ωB97M-V//ωB97X-D3(BJ) predicts that the gas-phase dissociation Cu(CNMe)⁺ → Cu + CNMe⁺ (CNMe: methyl isocyanide) (remark: not checked against measurements) has a dissociation energy at 0 K of 6.75 eV.
ωB97M-V/SMD//B3LYP-D4 gives the second transition state in the aqueous cleavage of the Si-C bond of Si(OH)3-CH2OH (a cluster model of a low-k film, as made or after a plasma) by HF2⁻ (3 further explicit waters, etchant at 1 mol/L, associative path; at this point: Si-C breaks and H transfer) a Si-C Wiberg bond order (bond to the leaving group) of 0.34, an intrinsic atomic orbital charge on the central Si of 1.87 e and an intrinsic atomic orbital charge on the leaving C of -0.51 e.
ωB97M-V//ωB97X-D3(BJ) gives the gas-phase dissociation Ir(Me-amd)⁻ (rearranged) → Ir⁻ + Me-amd (Me-amd: N,N'-dimethylacetamidinato) (remark: not checked against measurements) a dissociation energy at 0 K of 2.36 eV.
r2SCAN predicts that the O(i)–O(i) pair in α-aluminium oxide [R-3c, No. 167] (charge 0, C2 symmetry, local vibrational mode: the 3rd highest of 4 found about its light atoms, mostly of atoms other than the defect's O and O) (remark: its lab check passed, but had no case like this; the structure may be metastable in r2SCAN) has a harmonic wavenumber of 932 cm-1 and a harmonic wavenumber (¹⁸O in place of ¹⁶O at both of the defect's O) of 931 cm-1.
rev-vdW-DF2 gives the reaction CCHC(O)CHCC* → CCCHCO* + CHC* on Mo(110) a C-C distance in the transition state (breaking bond) of 2.00 Å, a magnitude of the transition state's imaginary frequency (rigid slab) of 379 cm-1, a net Bader charge on the adsorbate in the transition state of -3.23 e and a zero-point correction to the forward barrier of -0.09 eV.
LAK on r2SCAN geometries predicts that an In atom (bonded to 6 O; 3.99 Å from the defect) at interstitial H (charge -1; as a hydroxyl; nearest metals Zn at 2.1 Å, In at 2.4 Å, Zn at 2.5 Å, Zn at 2.6 Å and Zn at 2.9 Å) in amorphous oxide with a metal composition of In:Ga:Zn = 5:1:6 (remark: such values missed their lab check, which had only other elements; a learned potential made the glass; the structure isn't a minimum in HSE06; it may ionize in a larger cell; metals trap two of the electrons, and in HSE06 such forms are almost never as stable as charge +1; includes a lasting rearrangement of the glass) has a quadrupole coupling C_Q of ¹¹⁵In of 138 MHz.
scalar-relativistic CCSD(T) gives an isolated pair of neutral Sn and Ba atoms (lowest electronic state found, relative to the separate atoms) (remark: not checked against measurements) an interaction energy (1.6 Å apart) of 34.30 eV, an interaction energy (1.8 Å apart) of 16.57 eV, an interaction energy (2 Å apart) of 7.657 eV, an interaction energy (2.2 Å apart) of 3.237 eV, an interaction energy (2.4 Å apart) of 1.122 eV and an interaction energy (2.6 Å apart) of 0.142 eV.
ωB97M(2)//PBE0-D3(BJ) predicts that the gas-phase reaction Al(CH2CHCH2)Cl2 → Al(CH2CHCH)Cl + HCl (remark: the same calculation in ωB97M-V missed its lab check on main-group barriers; the saddle lies below the separated products) has an activation enthalpy at 298 K (one step) of 224.0 kJ/mol.
HSE06 ΔSCF on r2SCAN+rVV10 geometries predicts that a C atom (bonded to 3 H and C) of gaseous 1-methylcyclopentadiene (MeCpH) (isolated molecule) has a core-level C 1s binding energy (from the vacuum level, calibrated to one measured line) of 290.73 eV and a core-level C 1s binding-energy shift (relative to C bonded to 4 H in gaseous CH4) of -0.12 eV.
PBE0-D3(BJ)/SMD//B3LYP-D4 gives the NH3-aided aqueous reaction of water with the SiO2 model cluster Si(OSiH3)2(OH)-OSiH3 that breaks the Si–O bond (3 further explicit waters, etchant at 1 mol/L, associative path) (remark: this method missed its lab check) a Gibbs energy barrier at 25 °C (largest rise from the reactants or any minimum reached first) of 57.1 kJ/mol and a log10 of the Eyring rate per bond in s⁻¹ (25 °C, 1 mol/L of etchant) of 2.8.
r2SCAN on HSE06 geometries predicts that a vacancy of Al in wurtzite AlN [P63mc] (charge -1, spin 1, about Cs symmetry, nucleus: Al with 4 N at 1.87 to 1.93 Å, 1.87 Å from the atom with the most spin, mean of 2 alike) has a quadrupole coupling eQVzz/h of ²⁷Al of 6.13 MHz and a net spin on the atom (in its Voronoi cell) of -0.004 electrons.
ωB97M-V/SMD//B3LYP-D4 gives the third transition state in the aqueous cleavage of the Si-O bond of SiF3-OPO(OH)2 (a cluster model of phosphosilicate glass) by F⁻ (3 further explicit waters, etchant at 1 mol/L, associative path; at this point: Si-F forms and H transfer) a Si-O Wiberg bond order (bond to the leaving group) of 0.52, an intrinsic atomic orbital charge on the central Si of 1.98 e, an intrinsic atomic orbital charge on the leaving O of -0.98 e and a Si-F Wiberg bond order (forming bond) of 0.17.
rev-vdW-DF2 gives SiHI3* on Si-terminated TiSi2(021) (C49 phase, cell with a < c < b) a shortest bond from adsorbate I to surface Si of 2.95 Å, a shortest bond from adsorbate I to surface Ti of 2.97 Å, a longest I-Si bond length within the adsorbate of 2.63 Å and a Si-H bond length within the adsorbate of 1.50 Å.
HSE06 (relaxed in HSE06) predicts that oxygen vacancy in amorphous Ga–Zn–O (Ga:Zn = 5:1) (remark: a learned potential made the glass; not checked against measurements; the RPA puts such levels lower in energy) has a standard deviation over sites of the transition level (+2/0) of 0.30 eV, a standard deviation over sites of the transition level (+2/0, after any downhill hop at each charge) of 0.31 eV and a standard deviation over sites of the transition level (+2/0, with both charges kept at one site) of 0.29 eV.
optB88-vdW//rev-vdW-DF2 predicts that the step HI* + Cl* → HCl* + I* on the (111) facet of Rh (remark: not checked against measurements) has a reaction energy (each species adsorbed separately) of -0.49 eV.
r2SCAN + T-matrix and Boltzmann transport gives H on O's site in wurtzite ZnO [P63mc] (charge +1, no free-carrier scattering, 1e20 defects/cm³) (remark: this method missed its lab check on dopants that give free carriers; the defect's scattering is probably a little low; rough, as an atom is too loosely held to be harmonic) a lattice thermal conductivity at 300 K (perpendicular to c) of 26.0 W/(m K) and a lattice thermal conductivity at 300 K (along c) of 27.4 W/(m K).
r2SCAN+rVV10 gives a slab model of the monoclinic Hf0.5Zr0.5O2 (011) surface (P21/c, free-standing, 6 cation layers) (Hf and Zr in alternate planes, bare) (remark: not checked against measurements) a surface energy (mean of both faces) of 1.88 J/m², an energy relative to the bulk monoclinic (P21/c) phase of 735.9 meV per cation and a magnitude of the difference between its faces' vacuum levels of 0.00 eV.
B3LYP-D4/C-PCM with no outer waters gives the [Ti(C6H5O7)(OH)(H2O)2] species in an aqueous medium (distorted octahedral, singlet, ligand bound by 1 alcohol O and 2 carboxyl O, protonated at carboxyl O; ligand, in any protonation state: citrate) a O-H bond length of the most positive H of 0.971 Å, a zero-point energy of 475.4 kJ/mol and a coordination number of Ti of 6.
r2SCAN+rVV10 gives FE PbTiO3 (tetragonal, P4mm, (001) orientation) between the Ir-terminated faces of two IrAl(001) electrodes shorted together (17 cation planes thick, ending in PbO, CsCl-type IrAl strained to fit the film, abrupt single-domain model, at the interface that the polarization points toward) (remark: not checked against measurements; the electrode is strained by up to 8.3%) an areal density of contacts from the film's Pb to the electrode's Ir of 6.6 per nm², a shortest length of contacts from the film's Pb to the electrode's Ir of 2.68 Å and a mean length of contacts from the film's Pb to the electrode's Ir of 2.68 Å.
G₀W₀@r2SCAN + r2SCAN relaxation energies predicts that interstitial Co in monoclinic HfO2 [P21/c] (remark: a lower state may be missing; less sure for a partly filled d or f shell; the host's gap may be too narrow; not converged with the cell's size; not checked against measurements) has a transition level above valence band (0/-1) of 4.78 eV.
ωB97M(2)//PBE0-D3(BJ) predicts that the gas-phase reaction Re(CF3)(CO)5 → Re(CO)5 + CF3 has a bond dissociation enthalpy at 298 K of 300.3 kJ/mol.
LDA gives Hf0.5Zr0.5O2 (polar orthorhombic Pca2₁) doped with Y on 6.25% of the cation sublattice and charge-balanced by vacancies on 1.56% of O sites ((001) film at -2% biaxial strain, one quasi-random Hf15Zr15Y2O63 cell, single domain, axis 1 the long one and 3 along the polarization as counted from fluorite) (remark: not checked against measurements) a piezoelectric constant d33,f of a clamped film (along its normal) of -2.56 pm/V.
transition-state theory with Eckart tunneling on PBE0-D3(BJ)//ωB97X-D3(BJ) predicts that gas-phase H2 activation by PtCl2(CO)2 through oxidative addition to yield PtH2Cl2(CO)2 (remark: the same calculation in ωB97M-V missed its lab check on rates; may be far slower at low pressure) has a log10 of the rate constant in cm³ molecule⁻¹ s⁻¹ (100 °C, high-pressure limit) of -30.6, a log10 of the rate constant in cm³ molecule⁻¹ s⁻¹ (200 °C, high-pressure limit) of -26.6, a log10 of the rate constant in cm³ molecule⁻¹ s⁻¹ (300 °C, high-pressure limit) of -23.9 and a log10 of the rate constant in cm³ molecule⁻¹ s⁻¹ (400 °C, high-pressure limit) of -22.1.
non-spin-polarized r2SCAN+rVV10//rev-vdW-DF2 in VASP predicts that breakdown of CCCCC already adsorbed on iridium (211) into CCCC* and adsorbed C (remark: the same calculation in rev-vdW-DF2 missed its lab check; these minima needn't be the lowest) has a forward barrier from the local minimum just before the transition state of 0.741 eV and a reverse barrier from the local minimum just after the transition state of 1.081 eV.